[a mean-field microkinetic model on RPBE//rev-vdW-DF2 (worse than guessing on published processes)] iridium thermal ALD on the Ir(111) surface by alternating IrCl(CO)3 and O3 pulses, doses: 10 Pa for 2 s then 100 Pa for 10 s, with 5 s purges (remark: this model missed its lab check; the model has no sink for the precursor's carbon, so any that stays limits growth; saturation is unsure, as dense layers rebuild the surface; no growth of Ir; that may be false, as this functional puts deposition too far uphill): net growth per cycle (GPC) of Ir at 100 °C = 0.00 atoms/nm²
[a mean-field microkinetic model on RPBE//rev-vdW-DF2 (worse than guessing on published processes)] thermal ALD of IrSi on Si-terminated IrSi(011) (axes b < a < c) from IrCp(CO)2, then SiH4, then H2, doses: 10 Pa for 2 s then 100 Pa for 10 s then 100 Pa for 10 s, with 5 s purges (remark: this model missed its lab check; growth from the precursor alone may be false; the precursor already loosens a ligand as it lands; the model has no sink for the precursor's carbon, so any that stays limits growth; no growth of IrSi, with solid SiO2 favoured; that may be false, as this functional puts deposition too far uphill; not yet steady): net growth per cycle (GPC) of Ir at 100 °C = 0.00 atoms/nm², net growth per cycle (GPC) of Si at 100 °C = 0.0086 atoms/nm²